Calculated properties

Formula; Symmetry; System; Theory; Remark; Result
PtIn6Ge2O9; Fm-3m; In on Pt's site; r²SCAN with HSE06 band edges; -; "triple donor level (+3/+2) above Ev 1.26 eV; triple donor level (+3/+2) below Ec 1.29 eV; double donor level (+2/+1) above Ev 1.37 eV; double donor level (+2/+1) below Ec 1.17 eV; donor level (+1/0) above Ev 1.86 eV; donor level (+1/0) below Ec 0.68 eV"
Gd1 Ni1 P1(0001) slab; P6_3/mmc; NiP termination above Gd; r²SCAN; -; electron work function 5.1 eV
La2 O6 Pd1 Zn1; P2_1/c; Zn on the La site; r²SCAN with HSE06 band edges; -; "ZPL of the conduction-band-to-defect transition (initial charge state 0) 2.49 eV; lattice relaxation energy for electron capture by the 0 charge state 0.51 eV; mean phonon energy of the q → q − 1 electron-capture transition with q = 0 51 meV; lower limit on the Huang–Rhys factor for electron capture by a center of charge 0 9.9; classical electron capture barrier for charge state 0 1.94 eV; emission maximum assuming radiative electron capture by a center of charge 0 1.98 eV"
Ni12 P7 Zr2; P-6; neutral Ni-site vacancy, Wyckoff site 3k, x = 0.54, y = 0.11, z = 0.5, nickel-rich growth; r²SCAN; -; defect formation energy 0.5 eV
As6 O24 Sr1 Zr4; R-3; Nd substituting for Sr; r²SCAN with HSE06 band edges; 4f levels left out; "transition level (+1/−1) above Ev 3.98 eV; transition level (+1/−1) below Ec 2.43 eV"
GaAl4Sb5; Imm2; Sb on Ga's site, in the growth that favours it most; r²SCAN+rVV10 with HSE06 band edges; -; "defect formation energy at the valence band maximum (q = +2) 0.36 eV; defect formation energy at the valence band maximum (q = +1) 0.78 eV; defect formation energy at the valence band maximum (q = 0) 1.62 eV; defect formation energy at the valence band maximum (q = -1) 3.49 eV; defect formation energy at the valence band maximum (q = -2) 4.67 eV"
B2 Ir6 Sn5(10-11) slab; P-62m; Ir2SnB termination above Sn; r²SCAN; -; electron work function 4.6 eV
Cu1 Ga2 Pt1 Sr1(103) slab; P4/nmm; CuGa termination above Pt; r²SCAN; -; electron work function 3.7 eV
As2 Ga2 Sr1(101) slab; P2/m; Sr termination above Ga; r²SCAN; -; surface formation energy 0.8 J/m2
Mg3N2; Ia-3; interstitial H; r²SCAN with HSE06 band edges; -; "transition level (+1/−1) above Ev 2.53 eV; transition level (+1/−1) below Ec 0.22 eV"
InAlSb2; R3m; Mg on In's site; HSE06; -; "acceptor level (0/−1) above Ev 0.03 eV; acceptor level (0/−1) below Ec 1.13 eV"
Mg1 N4 Ti3; Cmmm; neutral Mg-site vacancy, Mg-rich conditions; r²SCAN; -; defect formation energy 2.3 eV
Ba3Te2O9; P63/mmc; N on O's site, site 6h at 0.86 0.71 0.25; r²SCAN with HSE06 band edges; -; PL FWHM (300 K, hole capture, initial charge -1) 0.64 eV
F6 In1 Nb1(110) slab; Fm-3m; 2 F termination above InNbF2, from the bulk band edges; r²SCAN; -; CBM depth below vacuum 4.3 eV
Ge1 S3 Si1; P2_1/c; S-site vacancy, 4e site (0.51, 0.74, 0.8); HSE06; further charges may be stable; "transition level (+2/0) above Ev 1.23 eV; transition level (+2/0) below Ec 1.67 eV; transition level (0/−2) above Ev 2.25 eV; transition level (0/−2) below Ec 0.65 eV"
Fe2(SeO3)3; P63/m; (10-10) surface, ending in O over Se and 2 O, from the bulk band edges; HSE06; -; ionization potential (IP) 8.4 eV
Cu2Zn0.25Fe0.75SnS4; I-42m; statistically disordered mixed crystal; r²SCAN; -; average volume per atom 20 Å^3/atom
rhombohedral AlF3; -; neutral F-site vacancy, F-rich conditions; r²SCAN; -; defect formation energy 7.3 eV
antimonselite (Sb2Se3); -; Sn substituting for Sb, Wyckoff position 4c at (0.36, 0.25, 0.96); r²SCAN+rVV10 with HSE06 band edges; further charges may be stable; "ZPL of the conduction-band-to-defect transition (initial charge state 0) 1.02 eV; lattice relaxation energy for electron capture by the 0 charge state 0.34 eV; mean phonon energy of the q → q − 1 electron-capture transition with q = 0 15 meV; lower limit on the Huang–Rhys factor for electron capture by a center of charge 0 22.2; classical electron capture barrier for charge state 0 0.34 eV; emission maximum assuming radiative electron capture by a center of charge 0 0.68 eV"
Ga1 In3 O6; Ia-3; Ga-site vacancy; r²SCAN with HSE06 band edges; further charges may be stable; "double donor level (+2/+1) above Ev 0.75 eV; double donor level (+2/+1) below Ec 1.99 eV; donor level (+1/0) above Ev 1.35 eV; donor level (+1/0) below Ec 1.40 eV; triple acceptor level (−2/−3) above Ev 1.91 eV; triple acceptor level (−2/−3) below Ec 0.84 eV"
GaS; R-3m; Cl on S's site; r²SCAN+rVV10 with HSE06 band edges; -; "transition level (+1/−1) above Ev 1.64 eV; transition level (+1/−1) below Ec 0.78 eV"
Cu1 Hf2 Si4(001) slab; Cmcm; Cu1 Hf2 Si4 termination above Cu1 Hf2 Si4; r²SCAN; -; "Δz of surface Hf (positive away from the slab center) -0.10 Å; Δz of surface Cu (positive away from the slab center) -0.04 Å"
α-Al2O3; -; defect pair of a H interstitial and an O-site vacancy; PBE0; -; transition level (−1/−3) above Ev 8.19 eV
As2 Mg1; I4_122; S substituting for As; HSE06; further charges may be stable; "transition level (+1/−1) above Ev 1.29 eV; transition level (+1/−1) below Ec 0.20 eV"